Calculated properties

Crystal & Space group & System & Functional & Remark & Result \\
\hline
intermetallic Al₃Sc & Pm3̄m & unsupported 3.07-nm-thick nanosheet with (111) faces, made, 13 atomic planes, ordered array of 3.5 H adatoms per nm² on the upper surface, at 300 K, current flow in the [12̄1] direction & r2SCAN & not checked against measurements & ballistic conductance per width 14.1 G₀/nm; ballistic conductance per cross-sectional area 0.357 ×10¹⁵ S/m²; ratio to the bulk's ballistic conductance per area 0.634; ratio to the bulk's conductivity (at the same constant relaxation time) 0.447; ratio to the clean film's ballistic conductance (along the same crystal direction) 0.975 \\
transition state for the protolysis reaction TiI₄ + (CH₃)₂NNH₂ → Ti(CH₃N(CH₃)NH)I3 + HI in the gas phase & - & on the S = 0 spin surface & ωB97X-D3(BJ) & - & Ti-I distance (breaking bond) 4.08 Å; Ti-I Mayer bond order (breaking bond) 0.10; H-N distance (breaking bond) 1.10 Å; H-N Mayer bond order (breaking bond) 0.66; Ti-N distance (forming bond) 2.03 Å; Ti-N Mayer bond order (forming bond) 1.13 \\
amorphous InGaZnO_x (In/Ga/Zn molar ratio 1/3/2) & - & In atom (bonded to 5 O at 2.07 to 2.19 Å), quenched sample no. 1, free of defects & LAK on r²SCAN geometries & such values missed their lab check, which had only other elements; a learned potential made the glass; the sign means little, as η is near 1 & quadrupole coupling C_Q of ¹¹⁵In 217 MHz \\
amorphous InGaZnO_x (In/Ga/Zn molar ratio 4/1/1) & - & In atom (bonded to 5 O; to 6 O without the defect; 2.28 Å from the defect) at an O vacancy (charge +2; the missing O was bonded to 4 In; nearest metals In at 2.3 Å, In at 2.3 Å, In at 2.5 Å, In at 2.6 Å and Ga at 3.7 Å) & LAK on r²SCAN geometries & such values missed their lab check, which had only other elements; a learned potential made the glass & quadrupole coupling C_Q of ¹¹⁵In 171 MHz \\
ferroelectric Pca2_1 ZrO₂(001) film sandwiched between Rh(111) electrodes under short-circuit conditions & - & 8 cation planes thick, fcc Rh strained to fit the film, abrupt single-domain model, polarization counted from cubic fluorite, at the interface that the polarization points toward & r²SCAN+rVV10 & not checked against measurements & distance from the film's outermost cations to the electrode's first plane 2.45 Å; buckling of the electrode's first plane 0.38 Å; Bader charge of the nearer half of the electrode -1.91 e/nm²; mean Bader charge of the film's outermost O -1.23 e; greatest height of the film's O beyond its outermost cations 0.35 Å \\
Sn-doped polar orthorhombic (Pca2_1) ZrO₂ with Sn on 3.12% of the cation sites and uncompensated vacancies on 3.12% of the O sites & - & stress-free, one Zr₃₁SnO₆₂ SQS, monodomain, 1 = long axis, 3 = polarization direction with fluorite as the nonpolar reference & LDA & not checked against measurements & elastic constant C44 82 GPa; elastic constant C55 86 GPa; elastic constant C66 114 GPa \\
gaseous HfClBr⁺ & - & doublet, cation of: bromochlorohafnium & ωB97X-D3(BJ) & - & zero-point energy 0.053 eV \\
neutral Mn atom interacting with a neutral Hf atom in vacuum & - & lowest state found, E_int/V_nn, with V_nn the nuclear repulsion energy & scalar-relativistic r²SCAN & not checked against measurements & screening function (0.3 Å apart) 0.115; screening function (0.35 Å apart) 0.0889; screening function (0.4 Å apart) 0.0688; screening function (0.45 Å apart) 0.0536; screening function (0.5 Å apart) 0.0424; screening function (0.6 Å apart) 0.0273 \\
Si₄₆N₃₂C₂₆H₂₈ model of a-SiCN:H at 21 at% H & - & reaction Si-C + NH3 → Si-NH2 + H-C of one molecule with one Si-C bond, bare network before the molecule enters, at one typical 1.88 Å bond between the target Si center with 2 N and 2 C ligands and a leaving C connected to 1 H and 3 Si at 109, 114 and 116 degrees to that bond & r²SCAN+rVV10 & the glass is a bond-switching model & Bader charge of the attacked Si 2.86 e; Bader charge of the leaving C -1.90 e \\
amorphous In-Ga-Zn oxide (In:Ga:Zn = 1:1:4) & - & O atom (bonded to 1 In and 3 Zn; 3.02 Å from the defect) at interstitial H (charge -1; as H on metal; nearest metals Zn at 1.6 Å, Zn at 1.9 Å, Zn at 2.6 Å, Zn at 2.8 Å and Zn at 2.9 Å) & r2SCAN & not checked against measurements; a learned potential made the glass; usually not the lowest form at this charge; includes a lasting rearrangement of the glass; without the cell's charged background, about 0.2 eV higher per unit of positive charge; with the core hole its sign may differ & initial-state O 1s binding-energy shift (relative to its element's mean in the defect-free film) 0.42 eV; initial-state O 1s binding-energy shift (relative to the same atom without the defect) -0.03 eV \\
the gas-phase dissociative ionization e⁻ + Si(nPr)F3 → Si(nPr)F2 + F⁺ + 2 e⁻ & - & - & PBE0-D3(BJ)//ωB97X-D3(BJ) & not checked against measurements & thermochemical threshold energy at 0 K 24.21 eV \\
diamond cubic Si & Fd3̄m & gallium-boron pair (GaSi–BSi), charge -1, spin 1/2, about C3v symmetry, nucleus: Si with 4 Si at 2.36 to 2.37 Å, 6.08 Å from the atom with the most spin, mean of 3 alike & PBEsol on HSE06 geometries & probably depends on the cell's size & net spin on the atom (in its Voronoi cell) 0.017 electrons \\
antiparallel bilayer of H-WTe2 on H-MoTe2 in AbA CbC stacking & - & stacking notation starts at the bottom, capitals mark anions, common in-plane lattice imposed on the layers & r²SCAN+rVV10 & not checked against measurements & theoretical band gap 1.01 eV \\
amorphous HfO₂ with 6.7×10¹⁴ OH/cm² & - & reaction [C4H9O3P]H* + Hf(NEtMe)4 → [C4H9O3P]Hf(NEtMe)3* + HNEtMe (Hf(NEtMe)4 = tetrakis(ethylmethylamido)hafnium) at a full inhibitor layer of butylphosphonic acid (bound by BuPO3H2 + OH* → PC4H10O3* + H2O; 3.3 per nm²), less one molecule per cell,, in-plane cell area 1.19 nm², pressure of the gas 10 Pa & transition-state theory on optB88-vdW//r²SCAN+rVV10 & not checked against measurements; an unconfirmed saddle; one patch of a glass that a learned potential made; other bonds change too; the separated products may be too high; with estimated vibrations & log10 of the net rate per site in s⁻¹, ignoring competing reactions (150 °C) 2.6; log10 of the net rate per site in s⁻¹, ignoring competing reactions (250 °C) 3.7; log10 of the net rate per site in s⁻¹, ignoring competing reactions (350 °C) 2.7 \\
gas-phase reaction SiMe2(NMe2)2 + HF → SiMe2F(NMe2) + HNMe2 & - & - & transition-state theory on r²SCAN-D4//PBE0-D3(BJ) & not checked against measurements; the barrier from the reactants' complex may be much higher & log10 of the rate per molecule in s⁻¹ under 100 Pa of the co-reactant (200 °C) 1.8; log10 of the rate per molecule in s⁻¹ under 100 Pa of the co-reactant (300 °C) 1.8; log10 of the rate per molecule in s⁻¹ under 100 Pa of the co-reactant (400 °C) 1.9 \\
adsorbate-free Mo(110) & - & reaction NMe2* + H* → HNMe2 (ligand's removal by adsorbed hydrogen; following HNMe2 → NMe2* + H*), cell cross-section 1.12 nm² parallel to the surface & rev-vdW-DF2//r²SCAN+rVV10 & not checked against measurements & activation barrier 1.61 eV; overall barrier (largest rise from any state to a later one, desorption included) 2.10 eV \\